DFT results

Compound & Symmetry & System & Functional & Result \\
\hline
Ti6IrBi & Pm-3 & +1% biaxial strain in the (001) plane & HSE06 & lowest zone-center optical phonon frequency (negative if imaginary) 93.10 cm-1 \\
Co3Si & P6_3/mmc & uniaxial strain ε = -2.4% along [0001] & PET-MAD-S 1.6 (machine-learned potential) & lowest zone-center optical phonon frequency (negative if imaginary) 65.17 cm-1 \\
Tl2Pt3Sr & P6/mmm & - & HSE06 & lowest zone-center optical phonon frequency (negative if imaginary) -55.54 cm-1 \\
Al5As2Sb3 & R3m & - & r²SCAN & lowest zone-center optical phonon frequency (negative if imaginary) 42.54 cm-1; lattice thermal conductivity at 300 K, averaged over x, y and z 37.10 W m-1 K-1; κL (⊥ c, 300 K) 42.12 W m-1 K-1; isotopically pure lattice thermal conductivity κ_pure at 300 K, averaged over x, y and z 37.95 W m-1 K-1 \\
platinum digermanide & Pnnm & - & GGA-PBEsol & lowest zone-center optical phonon frequency (negative if imaginary) 73.16 cm-1 \\
Cs2SF4Cl2 & I4/m & lattice parameters set to Cs2SeF4Cl2 values & GGA-PBEsol & lowest zone-center optical phonon frequency (negative if imaginary) 25.74 cm-1; mean high-frequency relative permittivity 2.462; directionally averaged long-wavelength refractive index 1.569; Δn (ne − no) 0.187 \\
PtSrBaBr & P2_1/m & lattice parameters set to BaSrPtI values & GGA-PBEsol & lowest zone-center optical phonon frequency (negative if imaginary) 33.43 cm-1 \\
3R-niobium diselenide & - & -1.5% [11-20] uniaxial strain, lateral dimensions fixed & rVV10 & lowest zone-center optical phonon frequency (negative if imaginary) 124.3 cm-1 \\
AlSiO3 & P-31m & - & SevenNet-0 (machine-learned potential) & lowest zone-center optical phonon frequency (negative if imaginary) 241.5 cm-1 \\
YInSSe & R3m & - & PET-OMat-S (machine-learned potential) & lowest zone-center optical phonon frequency (negative if imaginary) 46.17 cm-1 \\
Hg7S3SeTe3 & R3m & - & PET-OMat-S (machine-learned potential) & lowest zone-center optical phonon frequency (negative if imaginary) 13.49 cm-1 \\
tellurium disulfide & R-3m & (0001) biaxial strain, ε = -3% & rVV10 & lowest zone-center optical phonon frequency (negative if imaginary) 87.35 cm-1 \\
Co3V2 & I4/mmm & - & r²SCAN & lowest zone-center optical phonon frequency (negative if imaginary) 107.7 cm-1 \\
SnAgCuY2 & Amm2 & - & r²SCAN & lowest zone-center optical phonon frequency (negative if imaginary) 70.82 cm-1 \\
MnPtNi4 & Cmmm & +0.75% uniaxial strain along [100] & GGA-PBEsol & lowest zone-center optical phonon frequency (negative if imaginary) 142.1 cm-1 \\
SrBaLi2Sb2 & P-3m1 & lattice parameters set to Li2BaCaSb2 values & PET-OMAD-S+D3(BJ) (machine-learned potential) & lowest zone-center optical phonon frequency (negative if imaginary) 86.37 cm-1 \\